Calculated properties

compound & system & theory & remark & shortest edge of the pseudocubic cell [Å] & middle edge of the pseudocubic cell [Å] & longest edge of the pseudocubic cell [Å] \\
\hline
Hf$_{0.5}$Zr$_{0.5}$O$_{2}$ in the tetragonal P42/nmc structure with Sc replacing 18.8% of the cations, charge-balanced by vacancies on 4.69% of the O sites & fully relaxed Hf$_{13}$Zr$_{13}$Sc$_{6}$O$_{61}$ supercell, one special quasi-random structure & r2SCAN+rVV10 & not checked against measurements; the tetragonal cell is distorted, and is tetragonal only on average; nearer to cubic than to tetragonal & 5.078 & 5.080 & 5.084 \\
antipolar orthorhombic (Pbca) ZrO2 with Ge on 9.38% of the cation sites & stress-free, one quasi-random Zr29Ge3O64 cell & PBEsol & not checked against measurements & 5.002 & 5.061 & 5.216 \\
antipolar Pbca-HfO$_{2}$ with 6.25% of the host cations replaced by gadolinium and 1.56% of the oxygen sites left vacant to compensate & fully relaxed Hf$_{30}$Gd$_{2}$O$_{63}$ supercell, one special quasi-random structure & LDA & not checked against measurements & 4.984 & 5.027 & 5.193 \\
12.5 cat.% Ce-doped tetragonal ZrO$_{2}$ (P42/nmc), dopants filling adjacent cation planes in turn normal to the polar-phase c axis & no applied stress or strain, modeled with a Zr$_{28}$Ce$_{4}$O$_{64}$ cell & r2SCAN+rVV10 & - & 5.127 & 5.132 & 5.232 \\
monoclinic Hf$_{0.5}$Zr$_{0.5}$O$_{2}$ (P21/c) containing Mo substituents at 12.5% of cation sites, with charge neutrality kept by cation vacancies at 6.25% of cation sites & fully relaxed Zr$_{14}$Hf$_{12}$Mo$_{4}$O$_{64}$ supercell, one special quasi-random structure & r2SCAN+rVV10 & not checked against measurements & 5.069 & 5.180 & 5.298 \\
orthorhombic (oIII, Pca2_1) HfO$_{2}$ with 1.56% of its oxygen sites left vacant without charge compensation & in-plane lattice fixed to that of the (111)-oriented polar phase under 0% biaxial strain, own lowest-energy orientation, Hf$_{32}$O$_{63}$ supercell & LDA & not checked against measurements & 4.976 & 4.988 & 5.179 \\
tetragonal (P42/nmc) Hf$_{0.5}$Zr$_{0.5}$O$_{2}$ doped with 3.12 at.% C (cation basis) & fully relaxed Zr$_{16}$Hf$_{15}$CO$_{64}$ supercell, one special quasi-random structure & r2SCAN & not checked against measurements; the tetragonal cell is distorted, and is tetragonal only on average & 5.088 & 5.096 & 5.228 \\
antipolar orthorhombic Pbca HfO$_{2}$ with cation fractions of 6.25% lutetium and 6.25% tantalum & fully relaxed Hf$_{28}$Lu$_{2}$Ta$_{2}$O$_{64}$ supercell, one special quasi-random structure & r2SCAN & not checked against measurements & 5.010 & 5.067 & 5.230 \\
Cr-substituted m-phase ZrO$_{2}$ (P21/c) with a Cr cation fraction of 18.8% and a compensating O-vacancy fraction of 4.69% & fully relaxed Zr$_{26}$Cr$_{6}$O$_{61}$ supercell, one special quasi-random structure & r2SCAN & not checked against measurements & 5.128 & 5.135 & 5.295 \\
tetragonal (P42/nmc) Hf$_{0.5}$Zr$_{0.5}$O$_{2}$ doped with 6.25 at.% Sn (cation basis) & in-plane lattice fixed to the polar phase's (111) plane at 0% biaxial strain, most stable orientation of this phase, one Hf$_{15}$Zr$_{15}$Sn$_{2}$O$_{64}$ special quasirandom structure & PBEsol & not checked against measurements & 5.057 & 5.060 & 5.200 \\
antipolar Pbca-ZrO$_{2}$ with 3.12% of the host cations replaced by calcium and 1.56% of the oxygen sites left vacant to compensate & in-plane lattice fixed to the polar phase's (111) plane at -3% biaxial strain, most stable orientation of this phase, one Zr$_{31}$CaO$_{63}$ special quasirandom structure & r2SCAN+rVV10 & not checked against measurements & 4.992 & 5.057 & 5.207 \\
tetragonal (P42/nmc) Hf$_{0.5}$Zr$_{0.5}$O$_{2}$ doped with 6.25 at.% Si (cation basis) & in-plane lattice fixed to the polar phase's (111) plane at -1% biaxial strain, most stable orientation of this phase, one Hf$_{15}$Zr$_{15}$Si$_{2}$O$_{64}$ special quasirandom structure & r2SCAN+rVV10 & not checked against measurements; the tetragonal cell is distorted, and is tetragonal only on average & 5.057 & 5.082 & 5.213 \\
antipolar orthorhombic (Pbca) HfO$_{2}$ doped with 18.8 cat.% Ge & fully relaxed Hf$_{26}$Ge$_{6}$O$_{64}$ supercell, one special quasi-random structure & r2SCAN+rVV10 & not checked against measurements & 4.959 & 5.023 & 5.166 \\
monoclinic (P21/c) ZrO2 with Be on 3.12% of the cation sites and compensating vacancies on 1.56% of the O sites & clamped to the polar phase's (001) plane at -2% biaxial strain, in its own lowest orientation, one quasi-random Zr31BeO63 cell & PBEsol & not checked against measurements & 4.967 & 5.148 & 5.366 \\
antipolar orthorhombic (Pbca) HfO2 with Al on 12.5% of the cation sites, Ge on 6.25% of the cation sites and compensating vacancies on 3.12% of the O sites & stress-free, one quasi-random Hf26Al4Ge2O62 cell & r2SCAN & not checked against measurements & 5.000 & 5.037 & 5.145 \\
Sc-substituted m-phase Hf$_{0.5}$Zr$_{0.5}$O$_{2}$ (P21/c) with a Sc cation fraction of 6.25% and a compensating O-vacancy fraction of 1.56% & in-plane lattice fixed to the polar phase's (001) plane at +3% biaxial strain, most stable orientation of this phase, one Hf$_{15}$Zr$_{15}$Sc$_{2}$O$_{63}$ special quasirandom structure & r2SCAN & not checked against measurements & 5.109 & 5.202 & 5.415 \\
monoclinic (P21/c) HfO2 with Sn on 6.25% of the cation sites & clamped to the polar phase's (111) plane at +2% biaxial strain, in its own lowest orientation, one quasi-random Hf30Sn2O64 cell & LDA & not checked against measurements & 4.889 & 5.049 & 5.259 \\
O-deficient monoclinic Hf$_{0.5}$Zr$_{0.5}$O$_{2}$ (P21/c) with 3.12% of O sites vacant and uncompensated & in-plane lattice fixed to the polar phase's (001) plane at +2% biaxial strain, most stable orientation of this phase, one Hf$_{16}$Zr$_{16}$O$_{62}$ special quasirandom structure & r2SCAN+rVV10 & not checked against measurements & 5.126 & 5.142 & 5.352 \\
tetragonal (P42/nmc) Hf0.5Zr0.5O2 with Dy on 6.25% of the cation sites and compensating vacancies on 1.56% of the O sites & stress-free, one quasi-random Hf15Zr15Dy2O63 cell & PBEsol & not checked against measurements & 5.074 & 5.084 & 5.153 \\
HfO$_{2}$ (Pbcn, SG 60) with magnesium at 3.12% of cation sites, charge neutrality being kept by oxygen vacancies at 1.56% of oxygen sites & fully relaxed Hf$_{31}$MgO$_{63}$ supercell, one special quasi-random structure & PBEsol & not checked against measurements & 4.909 & 5.201 & 5.699 \\
HfO$_{2}$ in the tetragonal P42/nmc structure with Sc replacing 6.25% of the cations, charge-balanced by vacancies on 1.56% of the O sites & in-plane lattice fixed to the polar phase's (111) plane at +2% biaxial strain, most stable orientation of this phase, one Hf$_{30}$Sc$_{2}$O$_{63}$ special quasirandom structure & LDA & not checked against measurements; the tetragonal cell is distorted, and is tetragonal only on average & 5.034 & 5.037 & 5.135 \\
antipolar orthorhombic (Pbca) ZrO2 with Al on 6.25% of the cation sites, Ce on 3.12% of the cation sites and compensating vacancies on 1.56% of the O sites & stress-free, one quasi-random Zr29Al2CeO63 cell & r2SCAN+rVV10 & not checked against measurements & 5.038 & 5.085 & 5.234 \\
polar Pca2₁ phase of HfO$_{2}$ with 6.25 cat.% Al and compensating vacancies on 1.56% of O sites & in-plane lattice fixed to the polar phase's (111) plane at 0% biaxial strain, most stable orientation of this phase, one Hf$_{30}$Al$_{2}$O$_{63}$ special quasirandom structure & PBEsol & not checked against measurements & 4.998 & 5.021 & 5.222 \\
antipolar orthorhombic HfO$_{2}$ (Pbca) with 12.5 cat.% La, 6.25 cat.% Ti and charge-compensating oxygen vacancies (3.12% of O sites) & fully relaxed Hf$_{26}$La$_{4}$Ti$_{2}$O$_{62}$ supercell, one special quasi-random structure & PBEsol & not checked against measurements & 5.066 & 5.139 & 5.235 \\
monoclinic HfO$_{2}$ (P21/c) alloyed with Ba and Nb at 3.12% and 6.25% of the metal sites, respectively & fully relaxed Hf$_{29}$Nb$_{2}$BaO$_{64}$ supercell, one special quasi-random structure & r2SCAN+rVV10 & not checked against measurements & 5.107 & 5.201 & 5.260 \\
t-phase (P42/nmc) ZrO$_{2}$ with Al and Sc dopants on 3.12% and 3.12% of the cation sites and compensating vacancies on 1.56% of the O sublattice & fully relaxed Zr$_{30}$AlScO$_{63}$ supercell, one special quasi-random structure & r2SCAN+rVV10 & not checked against measurements & 5.073 & 5.073 & 5.174 \\
monoclinic ZrO$_{2}$, space group P21/c, with Si substituted on 6.25% of the cation sublattice & in-plane lattice fixed to the polar phase's (001) plane at +2% biaxial strain, most stable orientation of this phase, one Zr$_{30}$Si$_{2}$O$_{64}$ special quasirandom structure & LDA & not checked against measurements & 5.079 & 5.104 & 5.342 \\
antipolar orthorhombic (Pbca) ZrO$_{2}$ doped with 25 cat.% Ti & fully relaxed Zr$_{24}$Ti$_{8}$O$_{64}$ supercell, one special quasi-random structure & r2SCAN+rVV10 & not checked against measurements & 4.946 & 5.015 & 5.187 \\
antipolar orthorhombic Hf$_{0.5}$Zr$_{0.5}$O$_{2}$ (Pbca) with 6.25 cat.% La, 3.12 cat.% Ge and charge-compensating oxygen vacancies (1.56% of O sites) & fully relaxed Zr$_{15}$Hf$_{14}$La$_{2}$GeO$_{63}$ supercell, one special quasi-random structure & PBEsol & not checked against measurements & 5.035 & 5.094 & 5.242 \\
Hf$_{0.5}$Zr$_{0.5}$O$_{2}$ in the tetragonal P42/nmc structure with Er replacing 6.25% of the cations, charge-balanced by vacancies on 1.56% of the O sites & in-plane lattice fixed to the polar phase's (111) plane at -2% biaxial strain, most stable orientation of this phase, one Hf$_{15}$Zr$_{15}$Er$_{2}$O$_{63}$ special quasirandom structure & LDA & not checked against measurements & 5.015 & 5.023 & 5.106 \\
antipolar Pbca-HfO$_{2}$ with 3.12% of the host cations replaced by barium and 1.56% of the oxygen sites left vacant to compensate & in-plane lattice fixed to the polar phase's (111) plane at +1% biaxial strain, most stable orientation of this phase, one Hf$_{31}$BaO$_{63}$ special quasirandom structure & r2SCAN+rVV10 & not checked against measurements & 5.034 & 5.097 & 5.270 \\
antipolar Pbca-Hf$_{0.5}$Zr$_{0.5}$O$_{2}$ with 6.25% of the host cations replaced by gallium and 1.56% of the oxygen sites left vacant to compensate & in-plane lattice fixed to the polar phase's (111) plane at +3% biaxial strain, most stable orientation of this phase, one Hf$_{15}$Zr$_{15}$Ga$_{2}$O$_{63}$ special quasirandom structure & LDA & not checked against measurements & 5.030 & 5.073 & 5.228 \\